DFT results

Compound  Symmetry  System  Functional  Remark  Result  observed
MgIrCuGa  F-43m  -  SG4  -  bulk elastic modulus 153 GPa  -
Cd2Hg2Se3Te  P3m1  -  LDA  -  enthalpy of formation -0.33 eV atom⁻¹  -
Cs2TiTeO6  Fm-3m  -  PBEsol  -  enthalpy of formation -1.71 eV atom⁻¹  -
AlNb2GaSb2  P-4m2  -  LDA  -  volume 18.6 Å³/atom  -
Ga6P3SbAs2  Cm  -  LDA  -  ΔH_mix relative to Ga2PAs (Cm) and Ga2PSb (Cm) 12.52 meV/atom  -
AgLiHgSiTe4  I-4  -  Hartree-Fock+SOC  -  G_VRH 15.00 GPa; modulus of elasticity (Hill average) 38.38 GPa; elastic stiffness coefficient c11 46.17 GPa; elastic stiffness coefficient c12 26.35 GPa; elastic stiffness coefficient c13 19.71 GPa  -
C2BrNO  P-1  at 1.5 GPa  SevenNet-l3i5+D3(BJ) (machine-learned potential)  -  volume 17.4 Å³/atom  -
NaAcTe2  R-3m  -  rev-vdW-DF2  -  calculated band gap 1.65 eV  -
Rb2YBiS4  P2/m  at 4 GPa  PBEsol  -  softest optical mode frequency at q = 0 (negative if unstable) 57.29 1/cm  -
Nb3IrPt2  P4/mmm  -  MS0  -  enthalpy of formation -0.73 eV atom⁻¹  -
ScIn2AlN4  R-3m  at 2 GPa  HSE06  -  calculated minimum vertical band gap 2.998 eV  -
Y2Rh6BC  Fm-3m  -  MS1  -  density of states N(E) averaged over approximately E_F ± 0.2 eV 0.574 states/eV per atom  -
InP  P42/mnm  -  r2SCAN  doubtful  static relative permittivity 11.6  InP (cubic, F-43m): static permittivity = 12.5 (298 K)
MgCd4S3Te2  I-4m2  -  r2SCANh  -  calculated minimum vertical band gap 1.873 eV  -
Ta3Ru4Cu  Pmmm  -  WC  doubtful: it includes the strain energy of another functional's geometry  enthalpy of formation -0.28 eV atom⁻¹  -
HgCd5S3Se3  P3m1  -  GW (G0W0 from r2SCAN)  -  calculated minimum vertical band gap 1.208 eV  -
Y2NiAg  Amm2  -  PBEsol+DMFT  -  largest persistent d-electron local moment in the paramagnet 0.044 μ_B; instantaneous d-shell moment (maximum over sites) 0.997 μ_B; quasi-particle mass in units of the bare band mass 1.068  -
SnPb2S2I2  C2/m  -  r2SCAN  doubtful  average electronic part of the relative permittivity 8.506; direction-averaged n(0) 2.917  -
tetragonal copper nitroprusside (FeCuC5N6O)  -  (001) in-plane biaxial strain of -1.2%  SevenNet-l3i5+D3(BJ) (machine-learned potential)  -  softest optical mode frequency at q = 0 (negative if unstable) -164.4 1/cm  -
KLiCdTe2  I-4m2  -  PBEsol  -  elastic Debye temperature θ_D 144.3 K  -
ScAu2Zn  P4/mmm  -  MACE-MPA-0 (machine-learned potential)  -  elastic stiffness coefficient c44 37.42 GPa; Poisson's ratio (Voigt–Reuss–Hill average) 0.363; polycrystalline longitudinal elastic wave velocity v_l 3.380 km/s; S-wave velocity of the polycrystalline material 1.565 km/s; elastic Debye temperature θ_D 201.3 K  -
anti-Ruddlesden-Popper Sr4Sb2O  I4/mmm  -  PBEsol  -  elastic Debye temperature θ_D 263.6 K  -
RbIn2  Imma  -  PBEsol  -  softest optical mode frequency at q = 0 (negative if unstable) 51.49 1/cm  -
Ba2RhTaO6  Fm-3m  -  LDA  -  volume 12.8 Å³/atom  -